Simulation summary

SevenNet-0 (machine-learned potential) gives neutral V_Cu in L11 NiCu (32-atom supercell, Cu-rich conditions) a formation energy of 0.78 eV.
rev-vdW-DF2 predicts that Mo4S5SeTe2 in Cm, monoclinic has an electron effective mass of 0.59 m_e.
PBEsol predicts that the (10-10) facet of AuCuSn2 in P-3m1, trigonal (thickness t = 11.0 Å) has a surface energy of 0.83 J/m2.
PBE0@PBE predicts that the (10-10) facet of Mg3Zn2CdTe6 in P31m, trigonal (thickness t = 20.1 Å) has an ionization potential of 6.34 eV.
PBEsol predicts that Fe_Zn (site 2 of 5) in CdZn5O6 in P3m1, trigonal (on 1 of 20 sublattice sites) has a lattice constant a of 3.267 Å, a lattice constant c of 16.16 Å, a mean distance from the doped site to its 4 nearest neighbours of 1.922 Å and a change in volume per atom of 0.347 %.
PBEsol gives Cl_O (next to 1 W) in K2TiWO6 in Amm2, orthorhombic (on 1 of 18 sublattice sites) a substitution energy of 1.91 eV.
PBEsol predicts that the (010) facet of In2Ga2AlAs5 in Cm, monoclinic (thickness t = 4.1 Å) has a surface energy of 0.54 J/m2.
PBE gives the (11-20) facet of alpha-GeTe (thickness t = 6.2 Å) an ionization potential of 4.70 eV.